Simulation summary

Task: estimate the PBEsol on rescaled r²SCAN geometries result for Br_i in titanium disilicide in Cmcm (Br on the Si site with the host atom pushed off it, p(Br2) = 1 bar, assuming no compound formation) (remark: not checked against measurements; the lowest interstitial has a host atom off its site, which may take a high barrier to reach).
Answer: log10 of the solubility in Br atoms per host atom (100 °C) -102.2, log10 of the solubility in Br atoms per host atom (400 °C) -58.7 and log10 of the solubility in Br atoms per host atom (800 °C) -38.5

Q: What does PBEsol on rescaled r²SCAN geometries give for Br_i in tantalum in Im-3m (P_HBr = P_H2 = 1 bar, solid solution only, compounds not considered) (remark: not checked against measurements)?
A: The log10 of the solubility in Br atoms per host atom (100 °C) is -64.6, the log10 of the solubility in Br atoms per host atom (400 °C) is -38.1 and the log10 of the solubility in Br atoms per host atom (800 °C) is -25.7.